a-GeAsTeSe (atomic ratio Ge:As:Te:Se = 22:27:9:42); r2SCAN+rVV10 (remark: a learned potential made the glass); density: 4.608 g/cm³; Young's modulus: 21.3 GPa; mean coordination: 2.72; mean bond length: 2.456 Å; formation energy: -0.0734 eV/atom
a-Zn–Zr–Hf–O (29.9 at.% Zn, 8.2 at.% Zr, 5.2 at.% Hf and 56.7 at.% O); r2SCAN+rVV10 (remark: a learned potential made the glass); density: 5.966 g/cm³; Young's modulus: 102 GPa; mean coordination of the cations: 4.74; mean bond length: 2.028 Å; formation energy: -2.37 eV/atom
a-GeSbSeS (atomic ratio Ge:Sb:Se:S = 27:26:28:19); r2SCAN+rVV10 (remark: a learned potential made the glass); density: 4.731 g/cm³; Young's modulus: 27.1 GPa; mean coordination: 2.83; mean bond length: 2.525 Å; formation energy: -0.115 eV/atom
amorphous Si71P29 oxide; r2SCAN+rVV10 (remark: a learned potential made the glass); density: 2.339 g/cm³; Young's modulus: 63.8 GPa; mean coordination of the cations: 4.04; mean bond length: 1.601 Å; formation energy: -2.73 eV/atom
amorphous Ti68La18Nb14 oxide; r2SCAN+rVV10 (remark: a learned potential made the glass); density: 4.616 g/cm³; Young's modulus: 106 GPa; mean coordination of the cations: 6.07; mean bond length: 2.085 Å; formation energy: -3.35 eV/atom
amorphous FeHfZrB alloy (atomic ratio Fe:Hf:Zr:B = 57:13:10:20); r²SCAN (remark: a learned potential made the glass); density: 8.608 g/cm³; mean coordination: 11.8; mean bond length: 2.599 Å; formation energy: -0.0603 eV/atom
a-SiTeSe (atomic ratio Si:Te:Se = 34:29:37); r2SCAN+rVV10 (remark: a learned potential made the glass); density: 3.759 g/cm³; Young's modulus: 14.9 GPa; mean coordination: 2.68; mean bond length: 2.399 Å; formation energy: -0.213 eV/atom
a-Hf–Sc–Al–O–N (24.2 at.% Hf, 10.6 at.% Sc, 3 at.% Al, 48.5 at.% O and 13.7 at.% N); r2SCAN+rVV10 (remark: a learned potential made the glass); density: 7.757 g/cm³; Young's modulus: 154 GPa; mean coordination of the cations: 5.85; mean bond length: 2.098 Å; formation energy: -3.24 eV/atom
a-Nb–Te–O (15.4 at.% Nb, 15.4 at.% Te and 69.2 at.% O); r2SCAN+rVV10 (remark: a learned potential made the glass); density: 4.881 g/cm³; Young's modulus: 53.5 GPa; mean coordination of the cations: 4.79; mean bond length: 1.955 Å; formation energy: -2.04 eV/atom
amorphous CoNiBP alloy (atomic ratio Co:Ni:B:P = 40:30:17:13); r²SCAN (remark: a learned potential made the glass); density: 7.887 g/cm³; mean coordination: 11.6; mean bond length: 2.386 Å; formation energy: -0.149 eV/atom
a-Zn–Ga–O (27.3 at.% Zn, 18.2 at.% Ga and 54.5 at.% O); r2SCAN+rVV10 (remark: a learned potential made the glass); density: 5.311 g/cm³; Young's modulus: 94.6 GPa; mean coordination of the cations: 4.29; mean bond length: 1.941 Å; formation energy: -1.75 eV/atom
a-Al–Zr–Mg–Hf–O (17.2 at.% Al, 9.8 at.% Zr, 8.6 at.% Mg, 3.5 at.% Hf and 60.9 at.% O); r2SCAN+rVV10 (remark: a learned potential made the glass); density: 4.573 g/cm³; Young's modulus: 147 GPa; mean coordination of the cations: 5.26; mean bond length: 1.983 Å; formation energy: -3.34 eV/atom